Computed values

Pt2CoNiCu2Al4 (Cm) by r2SCAN -> mean bond length at the Ni site for 11-fold coordination 2.580 Å, mean bond length at the Co site for 11-fold coordination 2.562 Å